First-principles data

formula & space group & functional & remark & energy of formation [eV per atom] \\
\hline
GaB5As6 & Cm, no. 8 & rev-vdW-DF2 & doubtful: it includes the strain energy of another functional's geometry & 0.1 \\
ZnZr2Cu3 & P-3m1, no. 164 & DFT (PBEsol) & - & -0.2 \\
CoTiSi & P-62m, no. 189 & DFT-LDA & doubtful: it includes the strain energy of another functional's geometry & -0.8 \\
AlGaO3 & R-3, no. 148 & DFT (PBE) & - & -2.4 \\
Sn2Zr2Sr3BaO12 & I4mm, no. 107 & WC & doubtful: it includes the strain energy of another functional's geometry & -3.0 \\
Pt3PdGeSi3 & Pm, no. 6 & r2SCAN meta-GGA & doubtful: it includes the strain energy of another functional's geometry & -0.6 \\
Bi8O8TeSe3 & C2/m, no. 12 & DFT (PBEsol) & - & -1.0 \\
CaFCl & P63/mmc, no. 194 & DFT (PBE) & - & -3.1 \\